Calculated properties

Formula; Symmetry; System; Theory; Remark; Result
reaction Ir(MeCp)(cod)* → Ir(MeCp)* + cod* on Ir(111) precovered with 5.0 O per nm²; -; 1.61 nm² cell, cod: 1,5-cyclooctadiene; r2SCAN+rVV10//rev-vdW-DF2; "the same calculation in rev-vdW-DF2 missed its lab check on clean surfaces' barriers; the barrier may be too high, as the path starts above the reactants' lowest state; DFT didn't follow the whole path; the clean surface's value is doubtful"; transition-state destabilization relative to the clean surface, both energies referenced to the gas (positive = less stable) 0.22 eV
adsorbate-free W(110); -; Al atom (bonded to O and 2 C, and to 2 W of the surface) of intact adsorbed AlMe2(OiPr), surface coverage 0.88 nm⁻²; r2SCAN on r2SCAN+rVV10 geometries; at best metastable, as a reacted form is lower; "ground-state Bader charge of Al 2.18 e; Bader charge on Al in the core-hole state, including the charge of the hole 1.57 e; Bader electrons gained by the adsorbate upon core-hole creation (overestimates the charge transfer) 1.34"
amorphous ternary oxide containing indium and gallium in a mole ratio of 3 to 1; -; "O atom (bonded to 2 In and 1 Ga; 3.69 Å from the defect) at an O vacancy holding one H (charge -1; as H on metal; the missing O was bonded to 2 In and 2 Ga; nearest metals Ga at 1.8 Å, In at 2.3 Å, In at 2.6 Å, Ga at 3.4 Å and Ga at 3.5 Å)"; LAK on r2SCAN geometries; "such values missed their lab check; a learned potential made the glass; the structure isn't a minimum in HSE06; it may ionize in a larger cell; metals trap two of the electrons, and in HSE06 such forms are almost never as stable as charge +1; includes a lasting rearrangement of the glass"; oxygen-17 quadrupolar coupling C_Q 5.10 MHz
NiAl; Pm-3m; vacancy-assisted Ca migration, Al-site substitutional–vacancy pair, vacancy also on the Al site; PBEsol on r2SCAN geometries; the same calculation in r2SCAN missed its lab check; diffusion activation energy at constant vacancy concentration 1.69 eV
monoclinic HfO2; -; W_Hf–H_i pair, total magnetization (μB): 1 for q = -2, 0 for q = -3; DD-r2SCAN + one-dimensional multiphonon theory with HSE06 coupling; such values missed their lab check badly, and real capture can be far faster; σ_n (direct multiphonon, 300 K, q = -2) 1.8e-18 cm²
CH2 substituting for N in freestanding monolayer h-BN; -; -; HSE06; "the same atoms are lower as another defect; a lower bound, as the guest's own compounds aren't counted; not checked against measurements"; "zero-charge formation energy under boron-rich conditions, with carbon from graphite and hydrogen from H2 gas 2.27 eV; zero-charge formation energy under nitrogen-rich conditions, with carbon from graphite and hydrogen from H2 gas 4.94 eV"
wurtzite AlN; P63mc; Ti_Al–H_i pair, charge -2, spin 1, about Cs symmetry, nucleus: Al with 4 N at 1.83 to 1.91 Å, 3.23 Å from the atom with the most spin, mean of 2 alike; r2SCAN on HSE06 geometries; the isotropic part lacks core polarization; "²⁷Al Fermi contact coupling A_iso 5.60 MHz; axial part b of the aluminum-27 hyperfine interaction (A∥ = A_iso + 2b) 0.50 MHz"
a-In2O3; -; "O atom (bonded to 4 In; 3.44 Å from the defect) at an O vacancy (charge 0; the missing O was bonded to 3 In; nearest metals In at 1.8 Å, In at 2.0 Å, In at 2.6 Å, In at 3.5 Å and In at 3.8 Å)"; r²SCAN; "not checked against measurements; a learned potential made the glass; the structure isn't a minimum in HSE06; with the core hole its sign may differ"; "initial-state O 1s core-level binding energy shift relative to the O average in the defect-free film 0.10 eV; initial-state ΔBE(O 1s) vs. the same atom without the defect -0.10 eV"
decomposition of surface-bound SiHC(CH3)(NCH3)2 to surface-bound SiC(CH3)(NCH3)2 and hydrogen adatom on Ni(111); -; -; optB88-vdW//rev-vdW-DF2; "the same calculation in rev-vdW-DF2 missed its lab check; the saddle is mainly another motion than the bond's breaking; further bonds break past the saddle"; activation energy from the adsorbed reactant 0.09 eV
bimolecular gas-phase exchange PtF6 + AlI3 → PtF5I + AlFI2; -; -; ωB97X-D3(BJ); -; "Δ_rS(298 K, 1 bar) 34.4 J/(mol K); ZPE contribution to the enthalpy of reaction -2.4 kJ/mol"
amorphous ternary oxide containing indium and zinc in a mole ratio of 1 to 2; -; "O atom (bonded to 1 In and 3 Zn; 2.55 Å from the defect) at interstitial H (charge -1; as H on metal; nearest metals Zn at 1.6 Å, In at 1.8 Å, Zn at 2.3 Å, Zn at 3.3 Å and In at 3.4 Å)"; r²SCAN; "such values missed their lab check; a learned potential made the glass; usually not the lowest form at this charge"; "oxygen-17 quadrupolar coupling C_Q -1.63 MHz; asymmetry η_Q of the quadrupole coupling tensor 0.57"
corundum (Al2O3); -; C_Al–Ca_Al pair, charge -1, spin 1/2, about C1 symmetry, nucleus: Al with 6 O at 1.83 to 1.97 Å, 2.7 Å from the atom with the most spin; PBEsol on HSE06 geometries; the isotropic part lacks core polarization; "²⁷Al Fermi contact coupling A_iso 40.0 MHz; axial part b of the aluminum-27 hyperfine interaction (A∥ = A_iso + 2b) 2.46 MHz"
amorphous In-Ga oxide (In:Ga = 1:2); -; "Ga atom (bonded to 5 O; 3.82 Å from the defect) at interstitial H (charge +1; as a hydroxyl; nearest metals Ga at 2.5 Å, Ga at 2.7 Å, Ga at 2.7 Å, In at 2.7 Å and Ga at 3.3 Å)"; HSE06 on r2SCAN geometries; "such values missed their lab check; a learned potential made the glass"; ⁷¹Ga quadrupolar coupling constant C_Q -18.3 MHz
F⁻-induced Ge–Si bond scission in the SiGe model cluster GeH2(SiH3)-SiH3 in water; -; 4 additional explicit water molecules, 1 M etchant, direct pathway without adduct formation; LC-ωPBE-D3(BJ)/SMD//B3LYP-D4; "this method missed its lab check; ωB97M-V's barriers for Ge and SiGe are far above those from measured etch rates"; "Gibbs free energy of activation ΔG‡ at 25 °C for the greatest climb from the reactants or any previously reached minimum 183.6 kJ/mol; log10 of the per-bond transition state theory rate in s⁻¹ at 25 °C in 1 M etchant -19.4"
gaseous RhFCl; -; name: chlorofluororhodium; binary-encounter-Bethe (BEB) theory on Hartree-Fock orbitals with an ωB97M-V threshold; not checked against measurements; "total electron ionization cross section at 12 eV 0.0744 Å²; total electron ionization cross section at 15 eV 0.884 Å²"
amorphous In-Zn oxide (In:Zn = 5:1); -; "In atom (bonded to 6 O; 3.23 Å from the defect) at an O vacancy (charge +2; the missing O was bonded to 1 In and 2 Zn; nearest metals In at 2.2 Å, Zn at 2.3 Å, Zn at 2.5 Å, In at 3.2 Å and In at 3.7 Å)"; LAK on r2SCAN geometries; "such values missed their lab check, which had only other elements; a learned potential made the glass"; ¹¹⁵In NQCC (C_Q) -226 MHz
gaseous SnCl2Br2; -; name: dibromodichlorotin; G0W0@ωB97X-D3(BJ)//ωB97X-D3(BJ); not checked against measurements; "IE of occupied level 8, numbered from the top with degenerate levels merged 17.3 eV; IE of occupied level 9, numbered from the top with degenerate levels merged 24.8 eV; IE of occupied level 10, numbered from the top with degenerate levels merged 25.3 eV; IE of occupied level 11, numbered from the top with degenerate levels merged 25.9 eV"
amorphous ternary oxide containing gallium and zinc in a mole ratio of 1 to 2; -; "Ga atom (bonded to 4 O; 2.93 Å from the defect) at interstitial H (charge -1; as H on metal; nearest metals Zn at 1.6 Å, Zn at 2.0 Å, Zn at 2.4 Å, Ga at 2.5 Å and Ga at 2.9 Å)"; HSE06 on r2SCAN geometries; "such values missed their lab check; a learned potential made the glass; usually not the lowest form at this charge; includes a lasting rearrangement of the glass"; ⁷¹Ga quadrupolar coupling constant C_Q 16.0 MHz
bare (0001)-oriented β-Si3N4 surface; -; "F atom (bonded to Si of the surface; F-surface Si 1.57 Å) of the adsorbed product of the step WF5* → WF4* + F* (earlier: WF6 dissociates at its bond to F), surface coverage 0.67 nm⁻²"; r2SCAN ΔSCF on r2SCAN+rVV10 geometries; "its lab check passed, but had no case like this; the surface is metastable, as it has a lower form; the product may have lower forms"; F 1s core ionization energy (relative to the vacuum level of the surface with no adsorbate, calibrated using one experimental peak) 690.85 eV
zincblende GaAs; F-43m; Ru_Ga; r2SCAN with HSE06 band edges; unreliable, as a larger cell changes the relaxation energy greatly; lattice relaxation energy for electron capture by the +1 charge state 0.20 eV
amorphous Ga-Zn oxide (Ga:Zn = 1:1); -; "O atom (neighbours Ga at 1.81 Å (which has 4 O), Zn at 1.91 Å (4 O), Zn at 1.93 Å (4 O); 3.2 Å from the defect) at an O vacancy holding one H (charge +1; as H on metal; the missing O was bonded to 2 Ga and 1 Zn; nearest metals Ga at 1.8 Å, Ga at 1.9 Å, Zn at 2.6 Å, Zn at 2.9 Å and Ga at 3.3 Å)"; r2SCAN ΔSCF; "not checked against measurements; a learned potential made the glass; without the cell's charged background, about 0.2 eV higher per unit of positive charge"; O 1s core-level binding energy shift relative to the O average in the defect-free film -0.34 eV
Cu2O; Pn-3m; Cl_O–H_i pair, charge 0, atom: Cl with 5 Cu at 2.19 to 2.77 Å, part of the defect; r²SCAN; -; ground-state Bader charge of Cl -0.65 e
reaction [Mn(H2O)6]³⁺ + C3H2O4²⁻ ⇌ [Mn(C3H2O4)(H2O)4]⁺ + 2 H2O in aqueous solution; -; ligand, in any protonation state: malonate; PBE0-D3(BJ)/SMD//B3LYP-D4 with no outer waters; "the same calculation in ωB97M-V/SMD missed its lab check; the method's mean absolute error on like measurements is 10.0 log units"; log10 of the association constant at 25 °C 34.6
a-Ga2O3; -; "Ga atom (neighbours O at 1.85, 1.85 and 1.89 Å; nearest metal Ga at 2.82 Å; 1.41 Å from the defect) with the most spin in its sphere at an O vacancy with one H 2.9 Å away (charge 0; as H on metal; the missing O was bonded to 3 Ga; the metals nearest to the vacant site are Ga at 1.4 Å, Ga at 1.8 Å, Ga at 2.6 Å, Ga at 3.4 Å and Ga at 3.5 Å)"; LAK on r2SCAN geometries; "not checked against measurements; a learned potential made the glass; the isotropic part lacks core polarization; this form is never the stable one in HSE06"; "⁶⁹Ga isotropic HFC constant 2206 MHz; principal ⁶⁹Ga hyperfine coupling constant of smallest magnitude 2131 MHz; intermediate-magnitude principal value of the ⁶⁹Ga hyperfine tensor 2137 MHz; ⁶⁹Ga hyperfine principal value (largest in magnitude) 2351 MHz"